KInP2S7 (C2), under 0.5 GPa by r²SCAN (remark: doubtful) → hole effective mass (harmonic mean over directions) 1.401 m_e
AuAg2InSn4 (P-3m1) by AM05 → density of states within about 0.2 eV of the Fermi energy 0.468 states/eV per atom
PrFeSiGe (Amm2) by MACE-MPA-0 (machine-learned potential) → volume 18.4 A^3/atom
C16H6S6 (C2/c) by r2SCAN+D3(BJ) → calculated band gap Eg 1.60 eV